Crystal; Symmetry; System; Method; Remark; Result; expt.
Y3ScO6; R-3, rhombohedral; K_Sc defect (site 1 of 2), substituted fraction x = 1/4; DFT-PBEsol; -; "theoretical widest gap near the Fermi level 4.216 eV; theoretical gap between filled and empty levels 0.000 eV"; -
BeCd3Te4; P-43m, cubic; -; hybrid DFT (HSE06); -; volume 31.6 Å³ per atom; -
ZrNbSb; Pnma, orthorhombic; -; SOGGA11; -; density of states within about 0.4 eV of the Fermi level 0.500 states/eV per atom; -
Hf2Ni2Zn3(100) surface; C2/m, monoclinic; 4.1 Å thick film; DFT (LDA); -; work function 3.67 eV; -
ScBiSe(110) surface; P4/nmm, tetragonal; 8.1 Å thick film; DFT (r2SCAN); -; work function 3.79 eV; -
PuCoC2(010) surface; Amm2, orthorhombic; 6.7 Å thick film; DFT (r2SCAN); doubtful; theoretical band gap 0.00 eV; -
stannite Ag2CdGeSe4; -; Zn_Ag defect, substituted fraction x = 1/8; SevenNet-l3i5 (machine-learned potential); -; substitution energy -0.99 eV; -
FrVN2; Fd-3m, cubic; Nb_V defect, substituted fraction x = 1/8; hybrid DFT (HSE06); -; substitution energy -0.27 eV; -
BeZn3Te4; P-43m, cubic; Ga_Zn defect, substituted fraction x = 1/12; hybrid DFT (HSE06); doubtful: it includes the strain energy of another functional's geometry; substitution energy 1.64 eV; -
MnCoCuNi; Pmmm, orthorhombic; -; TM; -; net magnetic moment 1.38 μB per atom; -
TiIn; Pmma; (001) surface, 10.2 Å film; hybrid DFT (HSE06); doubtful: it includes the strain energy of another functional's geometry; surface energy 1.25 J/m²; -
BaAg2GeS4(001) surface; I222, orthorhombic; 8.0 Å thick film; HSE12; -; theoretical band gap 3.15 eV; bulk BaAg2GeS4 (tetragonal, I-42m): band gap = 2.12 eV
Cu3AsSe4; Pmn21; neutral Cu-on-As antisite, 32-atom cell; DFT (r2SCAN); -; "mean outward shift of the defect site's first shell of neighbours -0.060 Å; largest shift of a host atom 0.085 Å"; -
Tl2ZnSiTe4; I-42m; (100) surface, 12.5 Å film; DFT (LDA); doubtful: it includes the strain energy of another functional's geometry; surface energy 0.26 J/m²; -
Au2Cu3; R-3m, rhombohedral; v_Cu⁰ defect, Cu-rich limit, 35-atom supercell; hybrid DFT (HSE06); doubtful: it includes the strain energy of another functional's geometry; formation energy 0.40 eV; -
RbNaCuAs; P21/m; -; DFT (r2SCAN); -; "shear modulus (Hill average) 9.86 GPa; Young's modulus (Hill average) 24.82 GPa; Poisson's ratio (Hill average) 0.259; longitudinal speed of sound in a polycrystal 2.858 km/s; transverse speed of sound in a polycrystal 1.630 km/s; elastic Debye temperature 178.4 K"; -
UPTe(100) surface; I4/mmm, tetragonal; 8.0 Å thick film; DFT-PBEsol; -; net magnetic moment 0.26 μB per atom; -
ordered K0.4Li0.6I; C2/m, monoclinic; Na_Li defect (4-fold site), substituted fraction x = 1/9; hybrid DFT (HSE06); -; "lattice constant a 15.72 Å; lattice constant b 4.608 Å; lattice constant c 11.32 Å; mean distance from the doped site to its 4 nearest neighbours 3.065 Å; change in volume per atom 1.755 %"; -
Y3BiO4Se2; Amm2, orthorhombic; -; DFT (LDA); -; hole mass (harmonic mean over directions) 0.638 m_e; -
Pb7S2Se3Te2; P-1, triclinic; v_Pb⁰ defect (next to 1 S and 5 Se), 28-atom supercell, elemental reference states; optB88-vdW; doubtful: it includes the strain energy of another functional's geometry; formation energy 2.31 eV; -
Ag2ZnSiO4; I-4; B substituting for Si, 1 in 4; DFT (r2SCAN); -; "lattice constant a 4.913 Å; lattice constant c 8.292 Å; mean distance from the doped site to its 4 nearest neighbours 1.487 Å; change in volume per atom -3.348 %"; -
Ru3Co2(10-10) surface; P-3m1, trigonal; 4.6 Å thick film; DFT-PBEsol; -; work function 4.93 eV; -
ZnAlAsS(11-20) surface; R3m, rhombohedral; 9.8 Å thick film; N12; -; electron affinity 3.58 eV; -
SrPtCuAl5; Imm2, orthorhombic; -; r2SCAN+D3(BJ)-ATM+SOC; -; density of states within about 0.2 eV of the Fermi level 0.257 states/eV per atom; -